We ran HSE06 on a neutral iodine vacancy (V_I) (1-fold site) in triclinic H₂Pb₃O₃I₂ [P-1, #2] (40-atom cell) and found that its calculated largest E_g near the Fermi energy is 1.942 eV, its calculated energy gap between occupied and unoccupied states is 0.866 eV, its net spin magnetisation per cell is 1 Bohr magnetons and its maximum local spin moment is 0.251 Bohr magnetons.